Computed values

HSE06 on r²SCAN geometries gives an O atom (bonded to 4 In; 2.56 Å from the defect) at interstitial H (charge -1; as a hydroxyl; nearest metals Zn at 2.5 Å, In at 2.7 Å, In at 2.7 Å, In at 2.9 Å and Ga at 3.1 Å) in a-InGaZnO (In:Ga:Zn = 4:2:3) (remark: such values missed their lab check; a learned potential made the glass; it may ionize in a larger cell; metals trap two of the electrons, and in HSE06 such forms are almost never as stable as charge +1) a ¹⁷O quadrupolar coupling constant C_Q of -2.24 MHz.